Computed values

- Sr2PdCuGa4 [Amm2]: r2SCAN meta-GGA (remark: metallic, and in good metals electrons carry most of the heat) ratio of bulk to shear moduli (K/G) 2.05, compressional wave velocity 3.94 km s⁻¹, transverse elastic wave velocity v_t 2.14 km s⁻¹, average sound speed v_avg 2.39 km s⁻¹, Debye temperature T_D 256 K, lower limit of lattice thermal conductivity 0.59 W m-1 K-1
- Ti5Mn4 [P-3m1]: r2SCAN meta-GGA small-sphere absorption in water over the 400–700 nm range 12 μm²/μm³, small-sphere absorption in water over the 700–1350 nm range 6.3 μm²/μm³
- Pt7Al3 [C2/m]: r2SCAN meta-GGA CIELAB lightness 80, colour parameter a* -1, CIELAB b* 0.00, CIELAB chroma 1
- CaRhGa2 [Pnma]: r2SCAN meta-GGA reflectivity for light of wavelength 450 nm 48 %, reflectivity for light of wavelength 550 nm 52 %, reflectivity for light of wavelength 633 nm 55 %, reflectivity for light of wavelength 650 nm 55 %
- InNpO4 [Cmmm]: r2SCAN meta-GGA electron density-of-states effective mass 3.3 m₀, N_C (300 K) 1.5e+20 per cm³, energy difference from the first conduction band to the next with the same spin 0.21 eV, hole effective mass 14 m₀, density-of-states mass m_d* for holes 21 m₀, effective density of states for holes at T = 300 K 2.3e+21 per cm³
- Ag5Zn4In [P4/mmm]: r2SCAN meta-GGA CIELAB lightness 88, colour parameter a* 1, CIELAB b* -2, CIELAB chroma 2
- Na2LiCuF6 [P21/c]: r2SCAN meta-GGA hole effective mass perpendicular to the ab plane 6.0 m₀, m_h* along a 29 m₀
- Y2Ir5Ga4 [Fmmm]: r2SCAN meta-GGA calculated E_gap 0.00 eV